DFT results

According to r²SCAN+rVV10, a slab of Pca2_1 Hf<sub>0.5</sub>Zr<sub>0.5</sub>O<sub>2</sub>(111) in contact on both sides with the (111) surface of short-circuited platinum electrodes (6 cation planes thick, ordered alloy, fcc Pt strained to fit the film, abrupt single-domain model, polarization counted from cubic fluorite, at the interface that the polarization points toward) (remark: not checked against measurements; an electrode reconstructed) has an area-normalised count of contacts from film zirconium to electrode platinum of 13.3 per nm², a min. contact length (film Zr to electrode Pt) of 2.89 Å and a ⟨d⟩ of Zr(film)–Pt(electrode) contacts of 3.25 Å.